r2SCAN with spin-orbit coupling gives Al₁₆BiAg₁₅Te₈S₂₄ [P1] a r²SCAN spin-splitting energy ΔE at the CBM of 6 meV, a CBM k-linear spin-splitting strength (r2SCAN+SOC) of 0.30 eV Å, a Rashba contribution to the spin texture at the conduction band edge (r2SCAN) of 88 %, a fraction of the CBM spin texture along a single axis (r2SCAN) of 82 %, an overall proportion of CBM spin polarization along one axis from r2SCAN of 82 % and a ΔE<sub>valley</sub> (VBM, r2SCAN) of 0.000 meV. r2SCAN with spin-orbit coupling gives Bi2Mg16Cd7Te23 [P1] a r²SCAN spin-splitting energy ΔE at the CBM of 227 meV, a CBM k-linear spin-splitting strength (r2SCAN+SOC) of 1.29 eV Å, a Rashba contribution to the spin texture at the conduction band edge (r2SCAN) of 8 %, a fraction of the CBM spin texture along a single axis (r2SCAN) of 77 %, an overall proportion of CBM spin polarization along one axis from r2SCAN of 77 % and a ΔE<sub>valley</sub> (VBM, r2SCAN) of 0.000 meV.